Simulation summary

amorphous InGaZnO₄ with a low mass density of 5.53 g cm⁻³, O atom (bonded to 2 In, 1 Ga and 1 Zn; 3.19 Å from the defect) at an O vacancy (charge 0; the missing O was bonded to 1 Ga and 2 Zn; nearest metals Ga at 1.4 Å, Zn at 1.8 Å, Ga at 2.9 Å, Zn at 3.1 Å and Ga at 3.8 Å) by DFT (r2SCAN) (remark: such values missed their lab check; a learned potential made the glass; the sign means little, as η is near 1) → nuclear quadrupole coupling constant C_Q of ¹⁷O 3.68 MHz, EFG tensor asymmetry 0.98